First-principles data

compound  space group  case  experiment  method  remark  result
SrRhFeB2  I-4m2  -  -  r²SCAN  doubtful: a missing or small moment may come from starting with too little spin, or none  density of states within about 0.2 eV of the Fermi level 0.635 states/eV per atom
Rh₂PdZn₃  P4/mmm  at a pressure of 4 GPa  -  GGA-PBEsol  without LO-TO splitting  top optical phonon 241 cm⁻¹
ScPtAs  F4̄3m  -  -  GGA-PBEsol  -  shear modulus (Hill average) 48.78 GPa; Young's modulus (Hill average) 130.2 GPa; elastic constant C11 177.3 GPa; elastic constant C12 108.0 GPa; elastic constant C44 61.34 GPa; Poisson's ratio (Hill average) 0.335
MoNb₅N₆  P6̄2m  -  -  HSEsol  -  volume 10 Å³ per atom
InGaAl2Sb4  C2/m  -  -  GGA-PBEsol  -  density of states within about 0.4 eV of the Fermi level 0.524 states/eV per atom; highest zone-centre vibration of the computed cell 216.1 cm⁻¹
In₂AlNAs₂  I4̄m2  biaxial ε_∥ = -0.5%, (001) plane  -  GGA-PBEsol  -  energy relative to the unstrained cell 0.379 meV/atom; mean in-plane stress, positive in tension -0.526 GPa
weberite-type La3TaO7  Cmcm  +0.5% uniaxial strain along [100]  unstrained La3TaO7 (orthorhombic weberite, Cmcm): band gap = 4.6 eV  GW (G0W0@r2SCAN)  -  computed band gap 5.4 eV
BaY  Pmmn  -  -  r²SCAN  -  energy of formation 0.3 eV per atom
Ni₂SnSb  P6̄m2  -  -  TM  -  density of states within about 0.2 eV of the Fermi level 0.478 states/eV per atom; mean Fermi velocity 6.741 10⁵ m/s
TiSn₂O₆  P3̄1m  -  -  LDA  -  static permittivity 28
MoRu  P2₁/m  -  -  r²SCAN  -  mean distance from the Ru site to its 12 nearest neighbours 2.742 Å
YAl₂S₃  P3̄m1  -  -  GGA-PBEsol  -  energy of formation -1.1 eV per atom
In₄P₂AsSb  P3m1  -  -  r²SCAN  -  density 5.192 g/cm³; mean distance to the nearest neighbour 2.615 Å; lattice constant a 4.316 Å; lattice constant c 14.23 Å; mean distance from the In site to its 4 nearest neighbours 2.654 Å
MgCdCa₂O₄  R3m  -  -  GGA-PBEsol  -  energy of formation -2.3 eV per atom
W₂NbCN₂  Imm2  constrained to the Ta₂NbCN₂ lattice  -  rev-vdW-DF2  -  density of states within about 0.4 eV of the Fermi level 0.379 states/eV per atom
Ba₂MgSe₂I₂  I4/mmm  constrained to the Ba₂MgS₂I₂ lattice  -  HSE06  -  computed band gap 2.4 eV